1. AcMn<sub>2</sub>H<sub>6</sub> in P6/mmm, hexagonal: r2SCAN meta-GGA minimum manganese–hydrogen bond distance d<sub>min</sub> 1.76 Å, minimum actinium–hydrogen bond distance d<sub>min</sub> 2.65 Å
2. TlSeO3 in P21/c: r2SCAN meta-GGA minimum selenium–oxygen bond distance d<sub>min</sub> 1.70 Å, minimum thallium–oxygen bond distance d<sub>min</sub> 2.22 Å
3. CdGeIrO<sub>6</sub> in P-31c, trigonal: r2SCAN meta-GGA minimum germanium–oxygen bond distance d<sub>min</sub> 1.89 Å, minimum iridium–oxygen bond distance d<sub>min</sub> 1.93 Å, minimum cadmium–oxygen bond distance d<sub>min</sub> 2.31 Å
4. VPd<sub>12</sub>Zn<sub>3</sub> in P4/mmm, tetragonal: r2SCAN meta-GGA nearest-neighbour spacing d(Pd–Pd) 2.71 Å, minimum vanadium–palladium bond distance d<sub>min</sub> 2.71 Å, minimum palladium–zinc bond distance d<sub>min</sub> 2.72 Å
5. Zr<sub>3</sub>CoAs<sub>2</sub> in Pnma, orthorhombic: r2SCAN meta-GGA minimum cobalt–arsenic bond distance d<sub>min</sub> 2.34 Å, minimum zirconium–cobalt bond distance d<sub>min</sub> 2.65 Å, minimum zirconium–arsenic bond distance d<sub>min</sub> 2.74 Å
6. CsRb2InP2 in Ibam: r2SCAN+rVV10 minimum indium–phosphorus bond distance d<sub>min</sub> 2.65 Å, minimum rubidium–phosphorus bond distance d<sub>min</sub> 3.36 Å, nearest-neighbour spacing d(Cs–Cs) 3.50 Å
7. BaRh<sub>2</sub>Bi<sub>2</sub> in Fddd, orthorhombic: r2SCAN+rVV10 minimum rhodium–bismuth bond distance d<sub>min</sub> 2.66 Å, minimum barium–rhodium bond distance d<sub>min</sub> 3.48 Å
8. NaSi6 in Cmcm: r2SCAN meta-GGA nearest-neighbour spacing d(Si–Si) 2.36 Å, minimum sodium–silicon bond distance d<sub>min</sub> 3.19 Å
9. Tl<sub>2</sub>Sr<sub>2</sub>NpO<sub>6</sub> in C2/m, monoclinic: r2SCAN meta-GGA minimum neptunium–oxygen bond distance d<sub>min</sub> 2.05 Å, minimum strontium–oxygen bond distance d<sub>min</sub> 2.51 Å, minimum thallium–oxygen bond distance d<sub>min</sub> 2.69 Å
10. AlBiMg14 in Amm2: r2SCAN meta-GGA minimum magnesium–aluminum bond distance d<sub>min</sub> 3.11 Å, nearest-neighbour spacing d(Mg–Mg) 3.12 Å, minimum magnesium–bismuth bond distance d<sub>min</sub> 3.15 Å
11. CrMn<sub>3</sub>N in Pmn2<sub>1</sub>, orthorhombic: r2SCAN meta-GGA minimum manganese–nitrogen bond distance d<sub>min</sub> 1.94 Å, minimum chromium–nitrogen bond distance d<sub>min</sub> 1.95 Å
12. Sr<sub>2</sub>MgAg<sub>2</sub> in P4/mbm, tetragonal: r2SCAN meta-GGA nearest-neighbour spacing d(Ag–Ag) 2.85 Å, minimum magnesium–silver bond distance d<sub>min</sub> 3.22 Å, minimum strontium–silver bond distance d<sub>min</sub> 3.22 Å